First-principles data

| Formula | Symmetry | System | Functional | Result |
|---|---|---|---|---|
| VRuGa | I4mm | - | DFT (LDA) | average DOS within approximately ±0.2 eV of the Fermi level 0.507 states/eV per atom; average Fermi velocity 3.285 10⁵ m/s |
| ScHf$_{3}$Nb$_{2}$ | P-62m | - | rMS-RPBEl | average DOS within approximately ±0.2 eV of the Fermi level 1.207 states/eV per atom |
| antiperovskite Ti$_{3}$AlC | - | - | LAK | average DOS within approximately ±0.2 eV of the Fermi level 0.569 states/eV per atom |
| TaZnSi$_{2}$ | P4/mmm | cell parameters taken from TaZnAl$_{2}$ | DFT-PBEsol | average DOS within approximately ±0.2 eV of the Fermi level 0.636 states/eV per atom; polarization-averaged intraband plasma energy 7.316 eV; unscreened plasma energy in the basal plane 7.053 eV; Drude ħω_p (c-axis component) 7.814 eV; direction-averaged ρλ 6.857 10⁻¹⁶ Ω m²; ρλ perpendicular to the c-axis 7.324 10⁻¹⁶ Ω m² |